Simulation summary

hybrid DFT (HSE06) run on Ga4N2PAs in Pm, Mg substituting for Ga (site 1 of 4), 1 in 16 finished: density of states within about 0.4 eV of the Fermi energy = 0.108 states/eV per atom
DFT (PBEsol) run on ThHg3 in P63/mmc, no. 194, substitutional Au on the Hg site, substitution level 1/18 finished: density of states within about 0.4 eV of the Fermi energy = 0.617 states/eV per atom
r2SCAN-L run on Ti2CuAl3 in P3m1 finished: density of states within about 0.4 eV of the Fermi energy = 0.704 states/eV per atom
DFT (r2SCAN) run on TaCrGaC in P-6m2, no. 187, substitutional W on the Ta site, substitution level 1/8 finished: density of states within about 0.4 eV of the Fermi energy = 0.413 states/eV per atom, spin polarization around the Fermi energy = 27.69 %, total magnetic moment per cell = 15.86 μB, maximum site-projected spin moment = 2.164 μB
DFT (r2SCAN) run on Fe3Co3Ga2 in Pmmm, Pt substituting for Fe (next to 4 Fe and 4 Ga), 16.7% Pt finished: density of states within about 0.4 eV of the Fermi energy = 0.401 states/eV per atom, spin polarization around the Fermi energy = -19.74 %, total magnetic moment per cell = 22.24 μB, maximum site-projected spin moment = 3.057 μB
hybrid DFT (HSE06) run on Cu3Si in Pmmn, no. 59 finished: density of states within about 0.4 eV of the Fermi energy = 0.215 states/eV per atom
rMS-RPBEl run on TiMo3Se8 in Pmm2, no. 25, substitutional Sb on the Se site (site 3 of 4), substitution level 1/16 finished: density of states within about 0.4 eV of the Fermi energy = 0.511 states/eV per atom
DFT (PBEsol) run on Ba6NO3F2 in C2/m, no. 12, neutral missing Ba atom (site 2 of 2), 36 atoms/cell finished: density of states within about 0.4 eV of the Fermi energy = 0.137 states/eV per atom
hybrid DFT (HSE06) run on Pt9Cu3B5 in P-62m, no. 189, neutral missing Cu atom, 34 atoms/cell finished: density of states within about 0.4 eV of the Fermi energy = 0.162 states/eV per atom
optB86b-vdW run on HfTi4Al2C3 in R3m, no. 160, substitutional Sn on the Al site (next to 6 Al, 3 Hf and 3 Ti), substitution level 1/8 finished: density of states within about 0.4 eV of the Fermi energy = 0.341 states/eV per atom
DFT (r2SCAN) run on TiSn3S7Te in P3m1, no. 156, substitutional As on the S site (site 2 of 7), substitution level 1/21 finished: density of states within about 0.4 eV of the Fermi energy = 0.293 states/eV per atom
DFT (r2SCAN) run on Ti5Co6Ni in Immm, no. 71 finished: density of states within about 0.4 eV of the Fermi energy = 0.732 states/eV per atom
DFT (r2SCAN) run on HfPt6Cu in P4/mmm, no. 123, neutral Pt-on-Cu antisite defect, 32 atoms/cell finished: density of states within about 0.4 eV of the Fermi energy = 0.775 states/eV per atom
DFT (r2SCAN) run on ordered Zr0.875Ti0.125N in P4/mmm, no. 123, neutral missing N atom (site 4 of 4), 32 atoms/cell finished: density of states within about 0.4 eV of the Fermi energy = 0.372 states/eV per atom
optB88-vdW run on A15 Nb3Al in Pm-3n finished: density of states within about 0.4 eV of the Fermi energy = 1.272 states/eV per atom
BEEF-vdW run on Ca3FeN3 in P63/m, no. 176, neutral interstitial Ca, 28 atoms/cell finished: density of states within about 0.4 eV of the Fermi energy = 0.247 states/eV per atom, total magnetic moment per cell = 0.000 μB, maximum site-projected spin moment = 2.840 μB
DFT (PBEsol) run on MgNi2AsO6 in R3, no. 146, substitutional Co on the Ni site (site 2 of 2), substitution level 1/8 finished: density of states within about 0.4 eV of the Fermi energy = 0.241 states/eV per atom, spin polarization around the Fermi energy = 60.62 %, total magnetic moment per cell = 11 μB, maximum site-projected spin moment = 1.307 μB
DFT (r2SCAN) run on BaPtPd2Ga4 in R-3m, no. 166 finished: density of states within about 0.4 eV of the Fermi energy = 0.341 states/eV per atom
DFT (PBEsol) run on CsCl-type YRh finished: density of states within about 0.4 eV of the Fermi energy = 0.479 states/eV per atom, isotropic shear modulus μ (Hill approximation) = 32.84 GPa, Young's modulus (Voigt–Reuss–Hill average) = 90.38 GPa, elastic constant C11 = 154.1 GPa, elastic constant C12 = 105.7 GPa, elastic constant C44 = 40.28 GPa
DFT (r2SCAN) run on SrLaGa2 in P-1, no. 2 finished: density of states within about 0.4 eV of the Fermi energy = 0.706 states/eV per atom
DFT (r2SCAN) run on SrMo17C18 in R3m finished: density of states within about 0.4 eV of the Fermi energy = 0.376 states/eV per atom
optB88-vdW run on TaSn3S8 in P-3m1, no. 164 finished: density of states within about 0.4 eV of the Fermi energy = 0.199 states/eV per atom
r2SCAN+SOC run on AgAl5 in P4/mmm, Ga substituting for Al (site 1 of 3), 1 in 20 finished: density of states within about 0.4 eV of the Fermi energy = 0.348 states/eV per atom
DFT (LDA) run on Ba3ScPb2O9 in P-3m1, no. 164 finished: density of states within about 0.4 eV of the Fermi energy = 0.683 states/eV per atom
DFT (r2SCAN) run on trigonal BaSi2 finished: density of states within about 0.4 eV of the Fermi energy = 0.300 states/eV per atom
hybrid DFT (HSE06) run on CaYNi2As2 in P-3m1, no. 164 finished: density of states within about 0.4 eV of the Fermi energy = 0.265 states/eV per atom
rVV10 run on Hf4SSe6Te in P3m1, no. 156 finished: density of states within about 0.4 eV of the Fermi energy = 0.219 states/eV per atom
WC run on Mg2Fe3P in R-3m, In substituting for Mg, 25% In (remark: not the ground state) finished: density of states within about 0.4 eV of the Fermi energy = 0.706 states/eV per atom, spin polarization around the Fermi energy = -39.97 %, total magnetic moment per cell = 9.1 μB, maximum site-projected spin moment = 1.617 μB
TASK run on delafossite PdCoO2 in R-3m, no. 166, substitutional Au on the Co site, substitution level 1/7 finished: density of states within about 0.4 eV of the Fermi energy = 0.381 states/eV per atom
hybrid DFT (HSE06) run on rock-salt YbP finished: density of states within about 0.4 eV of the Fermi energy = 1.001 states/eV per atom
DFT (LDA) run on Ga4NAs3 in Amm2, no. 38 finished: density of states within about 0.4 eV of the Fermi energy = 0.146 states/eV per atom
r2SCAN+SOC run on V4AuSiC2 in P-6m2, neutral V-on-Au antisite, 32-atom cell finished: density of states within about 0.4 eV of the Fermi energy = 0.669 states/eV per atom